Simulation summary

## substrate-free Hf0.5Zr0.5O2 film with a thickness of 10 cation layers, cut parallel to the (111) plane of the polar Pca21 crystal, polar axis c, Hf and Zr in alternate planes, with 4 H2O taken up on each face and 1 × (H⁺ taken off on the positive face and H⁺ added on the negative face) per 45 Å² cell
r2SCAN+rVV10 results
remark: not checked against measurements
average bond length d_avg of O coordinated to 3 metal atoms at the surface with negative polarization charge: 2.12 Å
average Bader charge of O bonded to 3 cations at the negative polar face: -1.32 e
average bond length d_avg of O coordinated to 4 metal atoms at the surface with negative polarization charge: 2.17 Å
average Bader charge of O bonded to 4 cations at the negative polar face: -1.34 e
average cation–OH bond length for 1-fold coordinated OH on the negative polar surface: 2.19 Å
avg. Bader partial charge of OH (bound to 1 cation, negative polar surface): -0.69 e